First-principles data

tetragonal NaGdTiO4 [P4/nmm]
functional: r²SCAN
mean spins with what they induce (Gd): 7 μB

cubic SrPt4In [F-43m]
functional: r²SCAN
unscreened plasma energy of free electrons: 3.81 eV
lowest plasmon: 10.15 eV
sunlight absorbed by an opaque piece: 41 %
daylight through a 10 nm film: 17 %
mean interband ε2 from 800 to 2500 nm: 41